Computed values

DFT (PBEsol) predicts that a neutral missing aluminum atom (V_Al) (site 2 of 2) in defect chalcopyrite CdAl₂S₄ (35-atom cell) has a mean outward NN displacement Δr around the defect of -0.010 Å and a largest displacement of a host atom of 0.088 Å.

DFT (PBE) gives a neutral missing tantalum atom (V_Ta) (4-fold site) in Ta₅Ge₃ (Fmmm, #69) (32-atom cell) a mean outward NN displacement Δr around the defect of -0.263 Å and a largest displacement of a host atom of 0.265 Å.

DFT-LDA predicts that a neutral missing gallium atom (V_Ga) (3-fold site) in Ga₂CS (R3m, #160) (28-atom cell) has a mean outward NN displacement Δr around the defect of 0.250 Å and a largest displacement of a host atom of 0.250 Å.

DFT (PBEsol) predicts that a neutral Al vacancy (site 1 of 3) in GaAl2Sb3 (Cm) (36-atom cell) has a mean outward NN displacement Δr around the defect of -0.320 Å and a largest displacement of a host atom of 0.414 Å.

rev-vdW-DF2 gives a neutral missing molybdenum atom (V_Mo) (site 4 of 4) in Mo₄STe₇ (P3m1, #156) (36-atom cell) a mean outward NN displacement Δr around the defect of 0.063 Å and a largest displacement of a host atom of 0.205 Å.

DFT (PBE) predicts that a neutral missing niobium atom (V_Nb) in TiNbCN (R3m, #160) (28-atom cell) has a mean outward NN displacement Δr around the defect of 0.041 Å and a largest displacement of a host atom of 0.140 Å.

DFT (PBEsol) gives a neutral O vacancy (next to 1 Fe, 1 Li and 1 V) in Li2MnFeV2O8 (C2/m) (42-atom cell) a mean outward NN displacement Δr around the defect of 0.018 Å and a largest displacement of a host atom of 0.135 Å.

DFT (PBEsol) predicts that a neutral missing indium atom (V_In) in InGaN₂ (P4̄m2, #115) (32-atom cell) has a mean outward NN displacement Δr around the defect of 0.120 Å and a largest displacement of a host atom of 0.142 Å.